First-principles data

crystal, symmetry, method, calculated band gap [eV]
LaSb₃Te₇Se₂, C222₁, HSE06 hybrid DFT, 1.25